Computed values

AlCu (112̄0) surface in R3̄m, 5.5 Å thick / LDA (remark: doubtful: it includes the strain energy of another functional's geometry) / surface energy γ: 1.62 J m⁻²